Computed values

At the rMS-RPBEl level, ZrTeSe [P-3m1] shows a DOS within ~0.4 eV of E$_F$ of 0.257 states/eV per atom.